MoF5 adsorbed on Mo(110) precovered with 23.2 B per nm², 1.12 nm² cell
functional: rev-vdW-DF2
remark: a ligand has nearly left the adsorbed molecule
shortest adsorbate-to-substrate Mo–B bond distance: 2.41 Å
shortest adsorbate-to-substrate F–B bond distance: 1.40 Å
r_max(Mo–F), adsorbate-internal bonds: 2.49 Å